Computed values

According to r2SCAN meta-GGA, Ta4Nb3VC8 in P2/m has an average DOS within approximately ±0.4 eV of the Fermi level of 0.359 states/eV per atom. According to vdW-DF-C09, the α-LiBi (110) surface (21.3 Å thin film) (remark: doubtful) has a surface energy of 0.57 J m-2. At the r2SCAN meta-GGA level, La3Cu2 in I4/mmm shows a volume of 26.9 Å3/atom. At the HSE03 level, Rh4P4SeS3 in R3 shows a calculated energy gap of 1.96 eV. According to DFT (PBEsol), the (100) surface of Sr2CuO2ClI in I4mm (7.9 Å film) has a calculated energy gap of 0.00 eV. According to r2SCAN meta-GGA, Pt8CuAg in P4/m has a transverse elastic wave velocity in the polycrystal of 1.744 km s⁻¹ and a Debye temperature from elastic wave velocities of 237.4 K. At the BEEF-vdW level, Si incorporated on the As sublattice (Si_As) in Ga6P4AsSb in Pm (1 out of 4) (remark: doubtful: it includes the strain energy of another functional's geometry) shows a substitutional energy of 0.98 eV. According to DFT (PBEsol), Hg3STe2 in Imm2 (remark: without LO-TO splitting) has a maximum zone-center phonon frequency (no LO-TO splitting) of 244 cm-1. According to PET-OMAD-S (machine-learned potential), As substituting for Si (5-fold site) in LaFeSi2 in Cmcm (1 in 16) has a substitutional energy of -0.07 eV. According to r2SCAN meta-GGA, HfTa4CN3 in Cm has an average distance between N and its 6 nearest neighbours of 2.223 Å and an average distance between C and its 6 nearest neighbours of 2.189 Å. According to DFT-LDA, Al incorporated on the Hg sublattice (Al_Hg) in HgTe in P3221 (1 out of 12) has a calculated highest occupied to lowest unoccupied eigenvalue gap of 0.000 eV. According to DFT (PBEsol), P incorporated on the O sublattice (P_O) (next to 2 Ca and 4 Sr) in SrCaO2 in P4/mmm (1 out of 16) has a total magnetic moment per cell of 1 μ_B and a maximum local spin moment of 0.517 μ_B.